* BiBS3 (R-3), (2-1-13) surface: r2SCAN+rVV10 (remark: perhaps lowered by a distortion) surface energy σ 0.22 J/m^2